First-principles data

At the PBEsol level, a (101̄0)-oriented slab of InN (approximately 12 Å thick, with B on the outermost In sites) shows an electron affinity of 5.42 eV.

According to PBEsol, wurtzite Si₀.₅Ge₀.₅(112̄0) surface (film thickness: 3.9 Å, termination: H) has an excess energy per unit surface area vs. the bulk and free H₂ molecules of 0.254 J/m².

According to r2SCAN, the (110) surface of ScAlN2 (P4/mmm) (8.6 Å film) (remark: doubtful: it includes the strain energy of another functional's geometry) has a surface energy σ of 1.09 J/m².

At the PBE level, Ge₂W (I4/mmm) shows a cell volume per atom of 15.4 Å3/atom.

At the HSE06@PBE level, ordered ZnSe₀.₅Te₀.₅ (P3m1) shows a calculated E_g^dir of 1.213 eV. When ZnSe0.5Te0.5 (alloy, F-43m) is measured, the band gap is 2.3 eV.

At the r²SCAN+rVV10 level, As2S3 (P21/c) shows a calculated E_g^dir of 1.995 eV. In experiments on As2S3 (phase not stated), the smallest direct gap is 2.9 eV (single crystal, 10 K, strong direct-transition edge, optical absorption).

At the LDA level, a fluorine-for-oxygen substitution (F_{O}) (site 8 of 10) in ordered Ta₁.₅Nb₀.₅O₅ (Pm) (dopant: F, 5%) shows a calculated widest DOS gap near the Fermi level E_F of 1.869 eV and a calculated HOMO-LUMO gap of 0.000 eV.

At the PBE level, wurtzite BeTe(112̄0) surface (8.0 Å thick layer) shows a calculated E_g of 2.44 eV. Experimentally, bulk BeTe (F-43m) has a band gap of 2.8 eV (indirect).